Simulation summary

[DFT (PBE)] ordered Sn0.75Si0.25 in P-4m2, tetragonal, neutral Si_Sn (next to 4 Sn), periodic cell with 32 atoms: avg. 1NN radial relaxation around the defect (+ outward, − inward) = -0.172 Å, maximum host-atom displacement Δr_max = 0.173 Å
[DFT (PBE)] NbC, (001) film, about 9 Å thick: density of states within about 0.2 eV of the Fermi energy = 0.406 states/eV per atom
[DFT (PBEsol)] CaCoNiAs2 in I-4m2: total magnetic moment per atom = 0.17 Bohr magnetons per atom
[DFT (PBE)] La2FeAlO6 in R-3, neutral Fe-on-La antisite, 40-atom cell (remark: not the ground state; doubtful): total magnetization of the cell = 25 Bohr magnetons
[r2SCAN meta-GGA] A15 niobium-three-tin in Pm-3n, cubic, neutral Sn_Nb, periodic cell with 32 atoms: density of states within about 0.4 eV of the Fermi energy = 0.857 states/eV per atom
[HSE06 hybrid DFT] titanium tin sulfide (TiSnS4) in Imma, orthorhombic, (110)-oriented surface, 7.6 Å thick film: E_vac − E_CBM = 5.33 eV
[rev-vdW-DF2] Ir2ZnSi2 in P-3m1, (0001) surface, 5.5 Å film: density of states within about 0.2 eV of the Fermi energy = 0.299 states/eV per atom
[DFT (PBEsol)] Ga3AlAs4 in R3m: a-axis length = 4.024 Å, unit-cell parameter c = 39.40 Å
[DFT (PBEsol)] Fe6LiSiGe3 in R3m, rhombohedral: E_form = -0.27 eV atom⁻¹
[PET-OMAD-S (machine-learned potential)] gallium aluminum antimonide (Ga2AlSb3) in P3m1, trigonal, Mg_Al (site 1 of 2), 1/6 substitution: substitution energy E_sub = 0.24 eV
[DFT (PBEsol)] In5P3As2 in Cm: a-axis length = 13.98 Å, b = 4.219 Å, unit-cell parameter c = 10.32 Å, cell angle beta (conventional cell) = 119.6 deg
[HSEsol] ordered In0.5Al0.5N in P3m1, trigonal: theoretical energy band gap = 2.05 eV; vs experiment: In0.5Al0.5N (alloy, wurtzite, P63mc): optical gap 2.56 eV (film, sputtered on sapphire, degenerate n-type 10^20-10^21 cm-3, Burstein-Moss shifted)